Calculated properties

rearranged amorphous SiO<sub>2</sub> with free OH groups after adsorption of 0.7 HF/nm², reaction HF(g) → HF(surface, split or whole), in-plane supercell area: 1.45 nm2 by HSE06//r2SCAN+rVV10 (remark: not checked against measurements; a rebuilt layer, which a real surface needn't reach; its edge-sharing tetrahedra may be unusually reactive; one patch of a glass that a learned potential made) => mean reaction energy (from zero up to this coverage) -2.54 eV
OH-covered monoclinic HfO<sub>2</sub>(-111) (2.3 terminal OH nm⁻², 2.3 bridging OH nm⁻²), band of the symmetric Ga-C stretch of CH2 bonded to C and Ga (2 modes per cell) at the reacting site after the step O-H* + GaEt3 → O-GaEt2* + C2H6, slab model with a cell area of 1.3 nm² by DFT (PBEsol) (remark: the product may have lower forms) => mean length of the stretching bonds 1.980 Å
Ir(C2H4)2(acac) adsorbed on Ir(111) precovered with 11.2 Al per nm², 1.61 nm² cell, acac: acetylacetonate by rev-vdW-DF2 (remark: the surface itself rearranges; an adsorbed state may be short-lived; the search may have missed a lower arrangement of the layer) => Ir-O bond length within the adsorbate 2.11 Å
dissociation of adsorbed Si<sub>2</sub>Cl<sub>6</sub> into 2 adsorbed SiCl<sub>3</sub> on the Si-terminated Mo<sub>3</sub>Si(110) surface precovered with 5.9 Br per nm², periodic surface cell of 1.35 square nanometres by harmonic transition-state theory on rev-vdW-DF2 (remark: this method missed its lab check on clean surfaces' barriers; the layer rearranges into a higher form than its reference, and a lower one may exist; a lower path may have been missed; may be too fast, as any rise to the separated fragments isn't counted; further bonds break past the saddle) => log10 of the forward rate constant in s⁻¹ (200 °C) -12.6, log10 of the forward rate constant in s⁻¹ (300 °C) -8.3, log10 of the forward rate constant in s⁻¹ (400 °C) -5.3, log10 of the reaction probability per collision from the gas (300 °C, if the layer doesn't block it) -22.3